First-principles data

Crystal & Symmetry & System & Theory & Remark & Result \\
\hline
ordered In$_{0.2}$Al$_{0.8}$P$_{0.6}$As$_{0.4}$ & #8 & germanium replacing phosphorus (Ge$_{\mathrm{P}}$) (next to 4 Al), substitution level 1/9 & GGA-PBE & doubtful: the moment doesn't fit the electron count, so bands are partly filled on this k-mesh & total spin moment m$_s$ of the cell 0.756 μB; maximum spin magnetic moment on a single atom 0.107 μB \\
V$_2$ZrO$_6$H$_2$ & #164 & freestanding sheet, 1 ML & LAK & - & EA 4.82 eV \\
SnPN$_3$ & #38 & neutral vacancy on the phosphorus sublattice (V$_{\mathrm{P}}$), supercell of 30 atoms & GGA-PBE & - & average outward displacement of the defect's nearest neighbors 0.185 Å; greatest distance moved by any host atom 0.402 Å \\
TaNb2C3 & I4/mmm & neutral C vacancy (next to 5 Nb and 1 Ta), 30-atom cell & r²SCAN & - & average outward displacement of the defect's nearest neighbors 0.110 Å; greatest distance moved by any host atom 0.136 Å \\